When a two-dimensional (2D) nanosheet of MoSe2 (ε_biax = -1.5% in plane) is calculated with DFT (PBEsol), the frequency of the lowest Γ-point optical mode (negative values denote imaginary frequencies) is 168.9 cm^-1.

When HfZr2RuN2 [Amm2] is calculated with SevenNet-l3i5 (machine-learned potential), the frequency of the lowest Γ-point optical mode (negative values denote imaginary frequencies) is -25.88 cm^-1.

When ReMoS4 [P-6m2] is calculated with PBE+D3(BJ), the frequency of the lowest Γ-point optical mode (negative values denote imaginary frequencies) is 36.39 cm^-1.

We ran MACE-MPA-0 (machine-learned potential) on PbSrTi2O6 [Fm-3m] and found that its frequency of the lowest Γ-point optical mode (negative values denote imaginary frequencies) is -151.4 cm^-1.

When CsI [Fm-3m] (+3% biaxial strain in the (001) plane) is calculated with MACE-MPA-0 (machine-learned potential), the frequency of the lowest Γ-point optical mode (negative values denote imaginary frequencies) is 49.95 cm^-1.

When SnGeC14 [P-4m2] is calculated with SevenNet-l3i5 (machine-learned potential), the frequency of the lowest Γ-point optical mode (negative values denote imaginary frequencies) is 160.3 cm^-1.

We ran DFT (PBEsol) on YScSi2O7 [C2] (-1% uniaxial strain along [100]) and found that its frequency of the lowest Γ-point optical mode (negative values denote imaginary frequencies) is 129.5 cm^-1, its mean electronic dielectric constant ε_∞ is 3.454 and its directionally averaged long-wavelength refractive index is 1.859.

We ran PET-OMat-S (machine-learned potential) on MnPdNi6 [P4/mmm] and found that its frequency of the lowest Γ-point optical mode (negative values denote imaginary frequencies) is 122.4 cm^-1.

We ran DFT (PBEsol) on LaCuAl3 [I4mm] and found that its frequency of the lowest Γ-point optical mode (negative values denote imaginary frequencies) is 113.0 cm^-1.

When B2 RuAl (uniaxial strain ε = -2.4% along [001]) is calculated with SevenNet-l3i5 (machine-learned potential), the frequency of the lowest Γ-point optical mode (negative values denote imaginary frequencies) is 237.2 cm^-1.

When CuZnS2 [P3m1] (+3% (0001) biaxial strain) is calculated with DFT (PBEsol), the frequency of the lowest Γ-point optical mode (negative values denote imaginary frequencies) is 67.29 cm^-1.

We ran SevenNet-0 (machine-learned potential) on MoReC2Se2 [P2/m] (remark: doubtful: it relaxed to a cell whose proportions differ from the given one's by over 8%) and found that its frequency of the lowest Γ-point optical mode (negative values denote imaginary frequencies) is -197.1 cm^-1.

When KSn2Cl5 [I4/mcm] is calculated with DFT (PBE), the frequency of the lowest Γ-point optical mode (negative values denote imaginary frequencies) is -32.78 cm^-1, the mean electronic dielectric constant ε_∞ is 3.878, the directionally averaged long-wavelength refractive index is 1.969 and the signed birefringence (n_ε − n_ω) is -0.284.

When HfTe2 [P-3m1] (+2% (0001) biaxial strain) is calculated with PBE+D3(BJ), the frequency of the lowest Γ-point optical mode (negative values denote imaginary frequencies) is 97.15 cm^-1.

We ran GFN1-xTB (tight binding) on Cu3Cl2Br [I4/mmm] and found that its frequency of the lowest Γ-point optical mode (negative values denote imaginary frequencies) is 53.93 cm^-1.

We ran DFT (PBE) on WC-type WN (-1% (11-20) biaxial strain) and found that its frequency of the lowest Γ-point optical mode (negative values denote imaginary frequencies) is 471.4 cm^-1.

We ran DFT (PBE) on Cd2ZnS2Se [P3m1] (uniaxial strain ε = +2.4% along [11-20]) and found that its frequency of the lowest Γ-point optical mode (negative values denote imaginary frequencies) is 38.33 cm^-1.

When ordered Hf0.75Zr0.25N [C2/m] is calculated with PET-OMat-S (machine-learned potential), the frequency of the lowest Γ-point optical mode (negative values denote imaginary frequencies) is 113.8 cm^-1.

When 2H-MoTe2 (+4.5% biaxial strain in (0001), no Poisson relaxation) is calculated with rev-vdW-DF2, the frequency of the lowest Γ-point optical mode (negative values denote imaginary frequencies) is 20.03 cm^-1.

We ran EAM (force field) on B2 MgAg [Pm-3m] (+3% (001) biaxial strain) and found that its frequency of the lowest Γ-point optical mode (negative values denote imaginary frequencies) is 214.9 cm^-1.

When Cu2GaAlO4 [P-3m1] is calculated with DFT-LDA, the frequency of the lowest Γ-point optical mode (negative values denote imaginary frequencies) is 67.18 cm^-1.

We ran PET-OMat-S+D3(BJ) (machine-learned potential) on A-type La2O3 (+3% biaxial strain in (0001), no Poisson relaxation) and found that its frequency of the lowest Γ-point optical mode (negative values denote imaginary frequencies) is 93.36 cm^-1.

When InGa2As3 [I-4m2] is calculated with DFT (PBEsol), the frequency of the lowest Γ-point optical mode (negative values denote imaginary frequencies) is 53.72 cm^-1.

When Mg2SO [P4/mmm] (+0.5% (001) biaxial strain) is calculated with DFT (PBEsol), the frequency of the lowest Γ-point optical mode (negative values denote imaginary frequencies) is -192.1 cm^-1 and the mean electronic dielectric constant ε_∞ is 4.577.

When InCuGa2O4 [P-6m2] is calculated with r2SCAN meta-GGA, the frequency of the lowest Γ-point optical mode (negative values denote imaginary frequencies) is 53.90 cm^-1.

When Cs2TiBrI5 [I4mm] is calculated with PET-OMAD-S (machine-learned potential), the frequency of the lowest Γ-point optical mode (negative values denote imaginary frequencies) is 17.91 cm^-1.

We ran r2SCAN meta-GGA on ordered Cd0.5Hg0.5S [P-4m2] and found that its frequency of the lowest Γ-point optical mode (negative values denote imaginary frequencies) is 30.66 cm^-1.

We ran DFT-LDA on CaZrO3 [P3m1] (-2% biaxial strain in the (0001) plane) and found that its frequency of the lowest Γ-point optical mode (negative values denote imaginary frequencies) is 172.9 cm^-1, its mean electronic dielectric constant ε_∞ is 4.654, its directionally averaged long-wavelength refractive index is 2.157 and its signed birefringence (n_ε − n_ω) is -0.065. Experiment gives unstrained CaZrO3 (orthorhombic perovskite, Pnma) a refractive index of 2.05 (at 589 nm, least principal value).

When Al2PAs [Cm] is calculated with PET-OMat-S (machine-learned potential), the frequency of the lowest Γ-point optical mode (negative values denote imaginary frequencies) is 74.26 cm^-1.

We ran PBE+D3(BJ) on HfSnS4 [P-3m1] (at 1 gigapascals) and found that its frequency of the lowest Γ-point optical mode (negative values denote imaginary frequencies) is 29.70 cm^-1, its mean electronic dielectric constant ε_∞ is 8.641 and its directionally averaged long-wavelength refractive index is 2.940.

When Ga4PN3 [P-43m] (at 15 gigapascals) is calculated with DFT-LDA, the frequency of the lowest Γ-point optical mode (negative values denote imaginary frequencies) is 147.2 cm^-1.

We ran SevenNet-0 (machine-learned potential) on ordered CdS0.5Se0.5 [P-6m2] (+1.2% (0001) biaxial strain) and found that its frequency of the lowest Γ-point optical mode (negative values denote imaginary frequencies) is 45.07 cm^-1.